First-principles data

rev-vdW-DF2 gives dissociation of adsorbed Co(C₂H₄) into Co* and C₂H₄* on Co(0001) (remark: this method missed its lab check; the saddle has no imaginary mode on a rigid slab) a reaction barrier measured from the adsorbed reactant of 0.26 eV. ωB97M-V//ωB97X-D3(BJ) gives the Ru(CO)⁻ + CO channel of dissociative attachment to Ru(CO)₂ in the gas phase (remark: not checked against measurements) a thermochemical reaction threshold ΔE(0 K) of 0.61 eV. PBEsol on HSE06 geometries gives N on O's site in InGaZnO4 [P2/m] (Ga and Zn ordered in rows, charge +1, spin 1, on the O site with 2 Ga and 2 Zn at a mean 1.99 Å, about Cs symmetry, nucleus: Ga with 4 O at 1.84 to 1.88 Å, 2.67 Å from the atom with the most spin) (remark: this charge is never the stable one) a C_Q(⁶⁹Ga) of -8.25 MHz and a local spin population from Voronoi analysis of 0.002 electrons. RPBE-D3//r²SCAN+rVV10 predicts that SiH₃Cl on F-terminated monoclinic HfO₂(1̄11), 18.3 F per nm² (molecular adsorption, coverage 0.76 nm⁻²) (remark: not checked against measurements; the surface is metastable, as it has a lower form) has an adsorption energy E_ads (negative = exothermic) of -0.24 eV. RPBE//rev-vdW-DF2 gives CH₃CH₂OH* + O* -> CH₃CH₂O* + OH* on Mo (110) (remark: not checked against measurements) a ΔE_rxn (species adsorbed separately) of -0.30 eV. r2SCAN predicts that Pd (palladium) [Fm3̄m] (under uniaxial tension along [110], all other stress components relaxed) (remark: a lower, probably false magnetic state was set aside; run without spin, though a magnetic state lies lower at the highest stress) has a ρv² of the slowest elastic wave at 8.8% elongation of 6.4 GPa. r2SCAN gives an O atom (bonded to 3 Ga; 2.50 Å from the defect) at an O vacancy holding two H (charge +2; as one H on metal and a hydroxyl; the missing O was bonded to 4 Ga; nearest metals Ga at 1.8 Å, Ga at 2.1 Å, Ga at 2.2 Å, Ga at 2.4 Å and Ga at 3.3 Å) in Ga₂O₃ (amorphous) (remark: not checked against measurements; a learned potential made the glass; without the cell's charged background, about 0.2 eV higher per unit of positive charge; with the core hole its sign may differ) an initial-state ΔBE(O 1s) vs. the O mean in the defect-free film of 0.14 eV and a ΔE_B(O 1s, initial state) with respect to the same site in the defect-free cell of 0.41 eV. r²SCAN+rVV10 gives Ni_S defect in a free-standing 2H-MoS₂ monolayer (remark: such values missed their lab check) a (0/+1) level relative to the valence band maximum of -0.19 eV, a (0/+1) level's depth below the conduction band minimum of 1.96 eV, a Fermi-level position of the +1/0 charge-state transition, with the vacuum level as zero of -6.35 eV, a (−1/0) level relative to the valence band maximum of 1.75 eV, a (−1/0) level's depth below the conduction band minimum of 0.02 eV and a Fermi-level position of the 0/-1 charge-state transition, with the vacuum level as zero of -4.41 eV. r2SCAN predicts that an O atom (neighbours Ga at 1.83 Å (which has 3 O), Zn at 1.97 Å (4 O), Ga at 2.11 Å (5 O); 2.0 Å from the defect) at an O vacancy holding one H (charge 0; as H on metal; the missing O was bonded to 2 Ga and 2 Zn; nearest metals Zn at 1.9 Å, Zn at 2.0 Å, Ga at 2.4 Å, Ga at 2.4 Å and Zn at 3.1 Å) in amorphous Ga-Zn-O with Ga:Zn = 1:1 (remark: a learned potential made the glass; this form is never the stable one in HSE06) has an atomic s spin population ρ_s in the PAW sphere of 0.010 electrons and a p-orbital spin population in the atom's PAW sphere of 0.114 electrons. HSE06 gives K2Mg5Sn3 [I4/mmm] (r2SCAN structure) an average carrier speed at the Fermi level of 2.85 ×10⁵ m/s. RPBE//rev-vdW-DF2 gives the reaction Ru(dmbd)(CO)3* → Ru(CH3C(CH)C(CH2)CH3)(CO)3* + H* on Ru(0001) precovered with 7.5 O per nm² (1.59 nm² cell, dmbd: 2,3-dimethylbutadiene) (remark: an adsorbed state may be short-lived; the reactant is unbound in this method, so this means little) a reaction barrier measured from the adsorbed reactant of 0.92 eV. rev-vdW-DF2//r²SCAN+rVV10 predicts that the etch step (*N)2(*NH)SiF + COF2(g) → (*N)2SiF2 + *NH(COF) (COF2 breaking the Si-N back bond (to *NH)) on NH₂/NH-terminated β-Si₃N₄(0001) (6.0 and 6.0 nm⁻², respectively) (surface area of 1.50 nm² per cell) (remark: not checked against measurements) has a pre-reaction adsorption energy, negative for a bound state of -0.29 eV and a ΔE_rxn (separated reactants → product) of 1.68 eV. r²SCAN with HSE06 band edges gives interstitial H in CuAu-ordered GaAlAs2 [P-4m2] (an ordered alloy) (remark: a lower state may be missing) a (−1/+1) level relative to the valence band maximum of 0.88 eV and a (−1/+1) level's depth below the conduction band minimum of 0.97 eV. HSE06-D3(BJ)//r²SCAN+rVV10 with a ωB97M-V cluster correction gives the etch step (*C)3SiH + H(g) → (*C)2SiH2 + *C• (H• breaking the Si-C back bond, from the Si side) on 4H-SiC(0001) with a single hydrogen atom chemisorbed on each first-layer Si atom (simulation cell of 0.98 nm²) (remark: r2SCAN+rVV10 missed its lab check on barriers; a lower path may exist; on the hexagonally stacked one of this polytype's two terraces; semilocal DFT tends to lower or remove radicals' barriers) an E_a (from the adsorbed state) of 0.73 eV, a relative TS energy (separated reactants = 0) of 0.79 eV, a reverse activation energy of 0.20 eV and an overall activation energy (maximum energy increase from any state to any subsequent state) of 0.79 eV. ωB97M-V/SMD//B3LYP-D4 with no outer waters predicts that aqueous-phase [Sc(C₂H₅NO₂)(OH)(H₂O)₄]2+ (pentagonal bipyramidal, singlet, ligand bound by 2 carboxyl O, protonated at amine N; ligand, in any protonation state: glycinate) has an intrinsic atomic orbital partial charge on scandium of 1.40 e, an intrinsic atomic orbital charge on the glycinate ligand of 0.38 e, an average H2O ligand charge (IAO) of 0.18 e, a net charge of the coordinated OH group in the intrinsic atomic orbital basis of -0.48 e and an IAO partial charge of the most positively charged hydrogen atom of 0.438 e. rev-vdW-DF2 predicts that the Al(N(CH₃)₂)2Cp adsorbate on the (110) face of NiAl terminated by aluminum and nickel has a minimum adsorbate–surface Al–Ni distance of 2.40 Å, a nearest-neighbour distance from adsorbate Al to surface Al of 2.83 Å, a minimum adsorbate–surface N–Al distance of 2.07 Å, an Al–N bond length in the adsorbate of 1.99 Å, a C–N bond length in the adsorbate of 1.48 Å and a largest C-C bond length inside the adsorbate of 1.47 Å. scalar-relativistic r²SCAN predicts that the Sc + Mn system (two neutral atoms in free space) (lowest-lying state found, central collision (b = 0), energy in the centre-of-mass frame) (remark: not checked against measurements) has a classical turning point at 1000 eV of 0.4994 Å and a classical turning point at 3000 eV of 0.3338 Å. PBEsol gives an isolated 2.4 nm thick (110) slab of CoAl (cobalt aluminide) [Pm3̄m] (12 atomic layers thick, [001] transport direction, T = 300 K) (remark: not checked against measurements) a ballistic conductance per unit width of 16.7 G₀/nm, an area-normalized ballistic conductance of 0.539 ×10¹⁵ S/m², a conductance per unit cross section relative to bulk in the ballistic limit of 1.11 and an electrical conductivity normalized to the bulk value for the same constant relaxation time of 0.863. r²SCAN-D4//ωB97X-D3(BJ) predicts that the gas-phase oxygen transfer Rh(acac)(CO) + N2O → RhO(acac)(CO) + N2 (acac: acetylacetonate) (remark: the same calculation in ωB97M-V missed its lab check on activation energies; part of the path wasn't followed, so the barrier may be higher) has an activation enthalpy at 298 K relative to the separated reactants on the triplet surface of 71.6 kJ/mol. LDA gives the Ruddlesden-Popper phase Sr₃Sn₂O₇ (Cmc21 symmetry, no applied stress, a ≤ b in the frame of the ideal RP cell) (remark: not checked against measurements) an average polar displacement of Sn along a of 0.006 Å, an average polar displacement of Sn along b of 0.006 Å, a mean polar off-centring of tin along the c axis of 0.000 Å and a point-charge polarization with formal ionic charges of 3.8 μC/cm². PBEsol ΔSCF on r²SCAN+rVV10 geometries predicts that a C atom (in C3H7ClSi; bonded to 2 H, C and Si) of the adsorbed product of the step O-H* + O-Si(nPr)Cl2* → (O)2Si(nPr)Cl* + HCl (earlier: Si(nPr)Cl3 binds at O-H and loses Cl as HCl) on am-SiO₂ with a surface OH concentration of 4.1 per nm² (surface coverage 0.69 nm⁻²) (remark: not checked against measurements; one small patch, and a learned potential made the glass; the surface is metastable, as it has a lower form; the product may have lower forms) has a core-level C 1s binding-energy shift (relative to C bonded to 2 H, C and Si in gaseous Si(nPr)Cl3) of -0.43 eV. r²SCAN+rVV10 gives an unsupported (001) nanosheet of 2 cation layers taken from the Pbcn polymorph of GeO₂ (isostructural with α-PbO₂) (indexed with a = 4.3 Å, b = 5.3 Å, c = 4.8 Å, no adsorbates) (remark: not checked against measurements; the film left that phase as it relaxed, and what it became depends on the search) an average bond length d_avg in cation layer 1 from the surface (mean of both sides of the slab) of 1.754 Å. RPBE//rev-vdW-DF2 predicts that C₂H₂* + O* -> CHC* + OH* on Rh (111) (remark: not checked against measurements) has a ΔE_rxn (species adsorbed separately) of 0.69 eV. transition-state theory on HSE06-D3(BJ)//r²SCAN+rVV10 predicts that the reaction OH* + pyrrole → NC4H4* + H2O on amorphous Al₂O₃ film surface with an areal OH density of 7.2/nm² (surface cell area 1.11 nm², p = 10 Pa) (remark: r2SCAN+rVV10 missed its lab check on sticking probabilities; includes a surface proton's move; one patch of a glass that a learned potential made; other bonds change too; the slab has a lower form) has an Arrhenius parameter E_a for the rate constant from the adsorbed state at 250 °C of 0.98 eV and a log k (base 10, k in s⁻¹) for the surface reaction from the adsorbed state at 250 °C of 2.1. r²SCAN+rVV10 gives Pb adatom on free-standing 1L 1H-MoS₂ with a MoS6 nanopore (one Mo and all six S bonded to it absent) (initial adsorption site, periodic layer of 74 atoms per supercell) an ε_HOMO relative to E_vac on the atom's side of -5.90 eV and an energy of the lowest unoccupied state referenced to the atom-side vacuum level of -5.33 eV. r²SCAN+rVV10 predicts that Pt(MeCp)Me3 adsorbed on bare InP(110) (molecular adsorption, coverage 0.68 nm⁻²) (remark: partly dissociated, with a bond stretched by over 18%) has a shortest C-In bond length between adsorbate and surface of 2.57 Å, a shortest Pt-P bond length between adsorbate and surface of 2.42 Å, a maximum adsorption-induced Pt–C bond length change of 1.558 Å and a maximum adsorption-induced C–C bond length change of -0.022 Å. ωB97M-V//ωB97X-D3(BJ) predicts that the gas-phase dissociation HfCp2(NH2)2⁻ → HfCp(NH2)2 + Cp⁻ (remark: not checked against measurements; more diffuse functions might bind the anion more; the ion is at best metastable) has a ΔE of dissociation at 0 K of 1.56 eV. rev-vdW-DF2 gives the reaction Al(CH3CH(CH2)CH3)(acac)* → Al(CH3CH(CH2)CH3)* + acac* on Al-terminated θ-CuAl2(001) (acac: acetylacetonate) (remark: DFT didn't follow the whole path) an Al-O bond length in the transition state (breaking bond) of 2.73 Å, an imaginary frequency of the transition state (magnitude, rigid slab) of 44 cm^-1, a net charge on the adsorbate at the saddle point (Bader partitioning) of -1.94 e and an E_ZPE(TS) − E_ZPE(IS) of -0.04 eV. harmonic transition-state theory on RPBE//rev-vdW-DF2 predicts that the reaction Ta((CH3)3CN)(N(CH3)2)3* → Ta((CH3)3CN)(CH3NCH2)(N(CH3)2)2* + H* on Si-terminated TaSi2(10-12) (remark: the reactant is unbound in this method, so this means little) has a log10(k_1/s⁻¹), forward step, T = 200 °C of -3.4, a log10(k_1/s⁻¹), forward step, T = 300 °C of -0.6 and a log10(k_1/s⁻¹), forward step, T = 400 °C of 1.4. ωB97M-V without VV10//ωB97X-D3(BJ) gives gaseous Se(SiH3)Cl (name: chloro(silyl)selenium) (remark: not checked against measurements) an average static electronic dipole polarizability of 10.6 Å³. ωB97M-V/C-PCM//B3LYP-D4 predicts that the aqueous cleavage of the Ga-O bond of Ga(OH)2(H2O)-OSn(OH)3 (a cluster model of an oxide of In, Ga, Zn or Sn, such as IGZO or ITO) by oxalic acid (3 added explicit waters, c(etchant) = 1 mol/L, via initial addition of the new group to the metal) (remark: this method missed its lab check; includes the metal's uptake of water; the metal may hold too few waters; forms with a further bridge, which can be much lower, were left out) has a reactant-complex free energy at 25 °C, referenced to the free reactants of -64.7 kJ/mol, a Gibbs energy of activation Δ‡G for TS1 measured from the isolated reactants (formation of the Ga-O bond, 25 °C) of -64.2 kJ/mol, a ΔG of the first intermediate (bond unbroken, new non-aqua ligand on the metal) vs. separated reactants at 25 °C of -78.6 kJ/mol, a ΔG of TS2 vs. separated reactants (Ga–O formation, 25 °C) of -65.3 kJ/mol, a ΔG of the second intermediate vs. separated reactants (bond intact, new ligand other than H2O on the metal, 25 °C) of -134.8 kJ/mol and a relative Gibbs energy of TS3 (Ga-O scission, 25 °C, separated reactants = 0) of -72.6 kJ/mol. r²SCAN+rVV10 predicts that the reaction Sr* + F* + Sn(acac)2(g) → Sr(acac)* + SnF(acac)(g) at a top Sr atom (originally bonded to 7 F) on SrF₂(111) facet (surface area of 1.29 nm² per cell) (remark: not checked against measurements) has a reaction energy of the ligand's uptake of 0.18 eV.